Calculated properties

Calculations on substitutional platinum on the aluminum site in tetragonal copper aluminum telluride (CuAlTe2) [No. 122] (1-in-10 replacement) with r2SCAN+rVV10 (remark: doubtful) yield a substitution energy of 1.94 eV. Calculations on substitutional antimony on the germanium site in pyrochlore lutetium pyrogermanate [No. 227] (1-in-8 replacement) with r2SCAN+D3(BJ)-ATM+SOC yield a substitution energy of 3.29 eV. With OFR2, we obtain for Cr substituting for V in ZnV2O4 [I41/amd] (1 in 8) (remark: doubtful: it includes the strain energy of another functional's geometry) a substitution energy of 0.83 eV. With r²SCAN, we obtain for Te substituting for As (next to 1 Ga and 3 In) in In6GaAs3Sb4 [P1] (1 in 6) (remark: doubtful) a substitution energy of 0.12 eV. With LDA, we obtain for substitutional copper on the silver site in γ-CuTi-type TiAg (1-in-16 replacement) (remark: doubtful: it includes the strain energy of another functional's geometry) a substitution energy of 0.21 eV. With HSE06+D3(BJ), we obtain for Sb substituting for Te (site 1 of 2) in Hf2Se3Te [P3m1] (1 in 8) (remark: doubtful: it includes the strain energy of another functional's geometry) a substitution energy of 1.60 eV. With HSE06, we obtain for substitutional selenium on the tellurium site (site 7 of 7) in monoclinic Hg6 Mg1 Te7 [No. 8] (1-in-21 replacement) a substitution energy of 0.01 eV. With AM05, we obtain for substitutional bismuth on the yttrium site (3-fold site) in hexagonal In1 N2 Y3 [No. 194] (1-in-18 replacement) (remark: doubtful: it includes the strain energy of another functional's geometry) a substitution energy of 2.48 eV. With PBEsol, we obtain for substitutional iron on the platinum site (next to 6 Zn) in orthorhombic La2 Pt5 Zn5 [No. 47] (1-in-10 replacement) a substitution energy of 2.03 eV. Calculations on substitutional iron on the iridium site in tetragonal Br5 Cl1 Cs2 Ir1 [No. 107] (1-in-4 replacement) with r²SCAN yield a substitution energy of -0.77 eV. Calculations on Pt substituting for Ag (next to 3 Ga and 6 Sc) in ScAgGa [P31m] (1 in 9) with r²SCAN yield a substitution energy of -2.55 eV. Calculations on W substituting for Hf (14-fold site) in Hf4NiGe4 [C2/m] (1 in 12) with SG4 (remark: doubtful: it includes the strain energy of another functional's geometry) yield a substitution energy of 2.25 eV. With HSE06, we obtain for substitutional indium on the mercury site in orthorhombic Ag2 Hg1 S4 Si1 [No. 31] (1-in-4 replacement) a substitution energy of 0.23 eV. With PBEsol, we obtain for substitutional gold on the palladium site in FeSi-type PdAl (1-in-16 replacement) (remark: doubtful) a substitution energy of 0.67 eV. Calculations on substitutional chlorine on the oxygen site (3-fold site) in monoclinic Bi1 Na2 O4 Sb1 [No. 5] (1-in-16 replacement) with HSE06 (remark: doubtful: it includes the strain energy of another functional's geometry) yield a substitution energy of 1.80 eV. With SOGGA, we obtain for Ge substituting for Sn in La3RhAl3Sn2 [P31m] (1 in 6) (remark: doubtful: it includes the strain energy of another functional's geometry) a substitution energy of -0.19 eV. With HSE06, we obtain for substitutional zinc on the aluminum site in monoclinic Al2 Ca1 Pt7 Sr2 [No. 12] (1-in-6 replacement) a substitution energy of 1.19 eV. Calculations on substitutional antimony on the sulfur site (site 1 of 2) in triclinic Ga1 O2 P1 S2 [No. 1] (1-in-12 replacement) with PBEsol yield a substitution energy of 2.18 eV. With MACE-MPA-0 (machine-learned potential), we obtain for Ge substituting for Sn (12-fold site) in Y2Sn3Sb [I41/amd] (1 in 12) a substitution energy of 0.05 eV. With r²SCAN, we obtain for substitutional germanium on the arsenic site (4-fold site) in orthorhombic As1 Ba3 P1 [No. 65] (1-in-6 replacement) a substitution energy of 1.95 eV. With PET-OMAD-S (machine-learned potential), we obtain for substitutional phosphorus on the carbon site in hexagonal C1 N1 Nb2 [No. 194] (1-in-8 replacement) a substitution energy of -0.13 eV. With LDA, we obtain for substitutional zinc on the nickel site in tetragonal Ga1 Ni2 Si1 [No. 123] (1-in-16 replacement) (remark: doubtful: it includes the strain energy of another functional's geometry) a substitution energy of 2.21 eV. With PBEsol, we obtain for substitutional chlorine on the selenium site in famatinite-type Cu3AsSe4 (1-in-16 replacement) a substitution energy of -0.63 eV. With HSE06, we obtain for La substituting for Nb in AlB2-type NbB2 [P6/mmm] (1 in 8) (remark: doubtful: it includes the strain energy of another functional's geometry) a substitution energy of 3.57 eV. With r²SCAN, we obtain for substitutional tellurium on the bromine site (site 3 of 6) in triclinic Br6 Ga1 Rb1 [No. 1] (1-in-18 replacement) (remark: doubtful: it includes the strain energy of another functional's geometry) a substitution energy of 2.44 eV. Calculations on substitutional germanium on the indium site in monoclinic In1 La2 N1 Sr1 [No. 10] (1-in-6 replacement) with PET-OMAD-S (machine-learned potential) yield a substitution energy of -0.26 eV. With PET-OMat-S (machine-learned potential), we obtain for substitutional iron on the molybdenum site (site 3 of 3) in orthorhombic ordered W0.25Mo0.75SeTe [No. 25] (1-in-6 replacement) (remark: doubtful: it includes the strain energy of another functional's geometry) a substitution energy of 1.46 eV. With LDA, we obtain for substitutional indium on the palladium site in L12 FePd3 [No. 221] (1-in-24 replacement) (remark: doubtful: it includes the strain energy of another functional's geometry) a substitution energy of -0.70 eV. With HSE06, we obtain for Ag substituting for Pd (site 2 of 2) in Ca2Pd [P31m] (1 in 9) a substitution energy of 1.05 eV. Calculations on substitutional oxygen on the nitrogen site in tetragonal Ca2 Li1 N1 Se1 [No. 123] (1-in-8 replacement) with PBEsol yield a substitution energy of -3.21 eV. With r2SCAN+D3(BJ)-ATM, we obtain for substitutional chlorine on the bromine site in cubic Ag1 Br6 Fr2 La1 [No. 225] (1-in-18 replacement) a substitution energy of -0.32 eV. Calculations on Cd substituting for In (site 2 of 3) in Ag3CuIn4Te8 [P-4] (1 in 8) with AM05 (remark: doubtful: it includes the strain energy of another functional's geometry) yield a substitution energy of 0.26 eV.